With r2SCAN meta-GGA, we obtain for tetragonal HfAu2Zn (P4/mmm) a magnitude of the Au quadrupole coupling constant of 112 MHz and a highest ν_NQR(Au) of 55.9 MHz.
With r2SCAN + SOC, we obtain for MnRuRhAl (F-43m) a Mn orbital moment for magnetization along [1 −1 1] of 0.026 Bohr magnetons, a Ru orbital moment for magnetization along [1 −1 1] of -0.025 Bohr magnetons, a Rh orbital moment for magnetization along [1 −1 1] of 0.001 Bohr magnetons and a Mn orbital moment for magnetization along [110] of 0.027 Bohr magnetons.
Calculations on Ba_Hf in tetragonal Ba4Hf3O10 (I4/mmm) (4e site at (0, 0, 0.14), most favorable growth conditions for the defect) with r2SCAN with HSE06 band edges (remark: further charges may be stable) yield a formation energy at the VBM for charge state 0 of 4.15 eV, a formation energy at the VBM for charge state -1 of 6.19 eV and a formation energy at the VBM for charge state -2 of 7.87 eV.
Calculations on α-Ga2O3(11-20) with a MoN overlayer with r2SCAN meta-GGA yield an interfacial energy γ of 0.18 J m⁻².